| Compound | Case | Method | Remark | Radius of the largest void, to the nearest nucleus (at 21% strain) [Å] | Largest lateral slip between neighbouring atoms (at 21% strain) [Å] |
|---|---|---|---|---|---|
| Au substituting for Cu at the Σ5 (310)[001] symmetric tilt grain boundary in fcc Cu | one Au atom per 0.20 nm² of boundary, pulled along its normal at 0 K with the lateral lattice held, 40-site bicrystal 3.6 Å across at its narrowest with boundaries 12 Å apart, strain counted from the clean bicrystal's length | r2SCAN meta-GGA | not fully relaxed | 2.6 | 0.6 |